DFT results

Task: estimate the GGA-PBE result for Pb2BiNbO6 [Amm2] ((010) plane strained biaxially by -2%).
Answer: hole eff. mass (directional harmonic avg.) 0.849 mₑ, strain-induced change in total energy 3.393 meV atom⁻¹ and mean in-plane stress (negative in compression) -1.522 GPa

Task: estimate the GGA-PBEsol result for LaAlO3 (lanthanum aluminum oxide) [Imma] ((001) plane strained biaxially by -2%) (remark: doubtful).
Answer: hole eff. mass (directional harmonic avg.) 0.969 mₑ

Task: estimate the r2SCAN meta-GGA result for TiO2 (titanium(IV) oxide) [P3221] ((0001) plane strained biaxially by +1.6%) (remark: doubtful).
Answer: hole eff. mass (directional harmonic avg.) 1.607 mₑ
In experiments on unstrained TiO2 (anatase, I41/amd), the hole mass is 0.8 m_e (298 K).

Task: estimate the GGA-PBE result for ordered In0.5Ga0.5P [R3m] ((0001) plane strained biaxially by +2%).
Answer: hole eff. mass (directional harmonic avg.) 0.217 mₑ, strain-induced change in total energy 7.905 meV atom⁻¹ and mean in-plane stress (negative in compression) 2.670 GPa